Simulation summary

With r²SCAN, we obtain for Al4Ni2Sc5 (Pbam, #55) a real part ε_1 of the complex permittivity for 633 nm light of -0.02 and an imaginary relative permittivity (2nk) at 633 nm of 19.
With r²SCAN, we obtain for PdRhVZn (P4mm, #99) a highest spin moment in any atom-centred sphere of 1.16 Bohr magnetons.
Calculations on C3Nb4Y2Zn3 (C2/c, #15) with r²SCAN yield a DOS at the Fermi level of 0.43 per eV per atom.
With r²SCAN, we obtain for GaN2Sc4Sn (P-6m2, #187) a L* (CIELAB colour) of 77, a CIE 1976 a* coordinate of 0.00, a CIELAB b* of 7 and a chroma (C*_ab) of 7.
Calculations on SrThAs2 (R-3m) with r2SCAN+rVV10 yield an E_hull of 0.0 meV per atom, an energy of cohesion of 5.22 eV atom⁻¹, a mass per unit volume of 6.65 g/cc and a SOC-corrected formation energy of -1.614 eV atom⁻¹.
Calculations on Al3Cu12Si (P4/mmm, #123) with r²SCAN yield a DOS at the Fermi level of 0.28 per eV per atom.
With r2SCAN+rVV10, we obtain for CoNb2S6 (P-1, #2) a zz component of the Co electric-field-gradient tensor in its principal axis system of 7.84 ×10²¹ V/m², an asymmetry parameter of the electric field gradient at Co of 0.64, a Co NQCC (absolute value) of 79.6 MHz and a highest nuclear quadrupole resonance frequency of cobalt of 16.3 MHz.
With r²SCAN, we obtain for PSTb (Pnma, #62) an n-type DOS effective mass of 1.1 m0, a CB effective density of states at 300 K of 2.9e+19 cm⁻³, a ΔE to next CB of 0.00 eV, an effective mass of a hole (m*_h) of 1.3 m0, an effective hole mass for density of states calculations of 2.1 m0 and an effective density of states for holes at T = 300 K of 7.7e+19 cm⁻³.
With r2SCAN+rVV10, we obtain for HgI3Li (Cmc2_1, #36) an enthalpy of formation of -0.7 eV atom⁻¹.
Calculations on Mg2RhZn6 (P-3m1, #164) with r²SCAN yield a distance between nearest zinc atoms of 2.51 angstrom, a shortest Rh–Zn distance of 2.56 angstrom and a shortest Mg–Zn distance of 2.95 angstrom.
Calculations on Hg3SiTe2F6 (C2/m) with r2SCAN+rVV10 yield a computed min. direct gap (incl. SOC) of 2.84 eV.
With r²SCAN, we obtain for TiIr2 (Cmmm) a 450 nm reflectance of 62 %, a 550 nm reflectance of 59 %, a 633 nm reflectance of 57 % and a 650 nm reflectance of 56 %.
With r2SCAN+rVV10, we obtain for BaAgZnSb2 (I-4m2) a zz component of the Ba electric-field-gradient tensor in its principal axis system of 3.18 ×10²¹ V/m², an asymmetry parameter of the electric field gradient at Ba of 0.00, a Ba NQCC (absolute value) of 18.2 MHz, a highest nuclear quadrupole resonance frequency of barium of 9.08 MHz, a zz component of the Ag electric-field-gradient tensor in its principal axis system of -1.25 ×10²¹ V/m² and an asymmetry parameter of the electric field gradient at Ag of 0.00.
With r²SCAN, we obtain for K2O3Th (C2/m, #12) an enthalpy of formation of -2.8 eV atom⁻¹.
Calculations on Ti5ZnSb3 (P63/mcm) with r²SCAN yield a volume of 18 Å3/atom.
With r²SCAN, we obtain for Al2CaLaSi2 (P-3m1, #164) a n(Si 3p) per atom summed over filled states of 3.3 and a barycentre of the filled part of the Si 3p band referenced to the Fermi energy of -3.14 eV.